DFT results

Compound & Symmetry & Method & Remark & Result \\
\hline
forsterite (Mg2SiO4) & - & r2SCAN meta-GGA & - & mean Mg Bader volume 4.7 Å^3; mean Si Bader volume 2.8 Å^3; mean O Bader volume 15.0 Å^3 \\
Pt5ZnAs & P4/mmm & r2SCAN meta-GGA & - & average Pt Bader charge -0.25 e; average Zn Bader charge 0.85 e; average As Bader charge 0.43 e \\
Y2AgSn & Amm2 & r2SCAN meta-GGA & - & stiffness coefficient c11 114 GPa; stiffness coefficient c12 56.7 GPa; stiffness coefficient c13 45.0 GPa; stiffness coefficient c22 90.0 GPa; stiffness coefficient c23 39.8 GPa; stiffness coefficient c33 134 GPa \\
Ba2YInS5 & Cmc2_1 & r2SCAN+rVV10 & - & pressure derivative of the band gap -14.0 meV/GPa; calculated band gap volume deformation potential 0.60 eV; calculated hydrostatic deformation potential of the lowest direct gap (dE/d ln V) 0.60 eV; inverse volume compressibility 42.9 GPa \\
Ca3Cu3Ga & C2/m & r2SCAN meta-GGA & - & ħω_p 3.25 eV; rms band velocity at the Fermi level 3.88 ×10⁵ m/s; ρ·λ 20.1 ×10⁻¹⁶ Ω m²; lowest plasma frequency ω_p 2.22 eV; ħω_p (max) 3.85 eV; resistivity scaling figure of merit ρλ for the best axis 14.7 ×10⁻¹⁶ Ω m² \\
KRuCl6 & R-3 & r2SCAN+rVV10 & - & shortest Ru–Cl distance 2.30 Å; shortest K–Cl distance 3.32 Å \\
BaOs2P2 & I4/mmm & r2SCAN meta-GGA & - & ε″ (interband, 0.5 eV) 0.47; ε″ (interband, 0.75 eV) 4.9; ε″ (interband, 1 eV) 17; ε″ (interband, 1.25 eV) 18; ε″ (interband, 1.5 eV) 18; ε″ (interband, 2 eV) 12 \\
RbPd2Te3 & R-3m & r2SCAN+rVV10 & - & B_0 26 GPa \\
Tl2MnF4 & I4/mmm & r2SCAN+U & - & site-averaged Mn spin moment (incl. induced contributions) 5 μB \\
Hf3MnAl3Ge2 & P-62m & r2SCAN meta-GGA & - & mean Hf Bader volume 15.3 Å^3; mean Mn Bader volume 25.6 Å^3; mean Al Bader volume 9.0 Å^3; mean Ge Bader volume 25.7 Å^3 \\
PrDyYb2S6 & P2_1/m & HSE06 hybrid DFT & 4f levels left out & calculated energy gap 1.50 eV \\
Pd3BiP & Imma & r2SCAN meta-GGA & - & C_abs/V of a small sphere in water (400–700 nm) 15 μm²/μm³; C_abs/V of a small sphere in water (700–1350 nm) 5.7 μm²/μm³ \\